Calculated properties

## α-cristobalite SiO₂(101) with 4.9 Q³ silanols/nm², O atom (in C9H24HfN3O3; bonded to O and C; accepting 2 H bonds from O) of the adsorbed product of the step O-Hf(NEtMe)3* + O3 → O-Hf(NEtMe)2(NMeCHMe-OOOH)* (earlier: Hf(NEtMe)4 binds at O-H and loses NEtMe as HNEtMe), surface coverage 0.61 nm⁻²
r2SCAN ΔSCF on r2SCAN+rVV10 geometries results
remark: not checked against measurements; the product may have lower forms; less sure, as electrons probably drifted into a level that the hole pulls down
ΔBE(O 1s) vs. O bonded to O in O₃(g): -3.56 eV
O 1s binding-energy shift due to final-state effects (relative to O bonded to O in O₃ gas): -2.62 eV

## the reaction SiI3N(C(CH3)(NCH3))(CH3)* → SiI2N(C(CH3)(NCH3))(CH3)* + I* on Si-terminated MnP-type RhSi(011) (axes b < a < c)
harmonic transition-state theory on r2SCAN+rVV10//rev-vdW-DF2 results
remark: the same calculation in rev-vdW-DF2 missed its lab check on barriers; a lower, chelated state may have been missed
log10(k_f/s⁻¹) at 200 °C: 11.7
log10(k_f/s⁻¹) at 300 °C: 11.8
log10(k_f/s⁻¹) at 400 °C: 11.9

## perovskite SrTiO3 with 1 Zr for Ti in 4 formula units, (111) film at +2% biaxial strain, space group P1, pseudocubic axes a ≤ b ≤ c
DFT-LDA results
remark: not checked against measurements; for one orientation of the dopants; the cell is polar, so this may be a frozen ferroelectric's response; omits the quantum motion that keeps real SrTiO3 non-polar; includes local shifts around the defects
ionic polarization P_ion (nominal charges): 14.2 μC cm⁻²

## NH₃* dissociation to NH₂* + H* on C₂H₅/Ru(101̄5) with 5.9 C₂H₅ species/nm², surface cell area 1.35 nm²
harmonic transition-state theory on r2SCAN+rVV10//rev-vdW-DF2 results
remark: the same calculation in rev-vdW-DF2 missed its lab check on clean surfaces' barriers; the layer has a lower arrangement that the search missed; the layer rearranges into a higher form than its reference, and a lower one may exist; the search may have missed a lower arrangement of the layer; any barrier to entering the layer is left out
log10 γ (reaction probability per gas-phase collision with the surface, no blocking by the layer, 300 °C): -2.2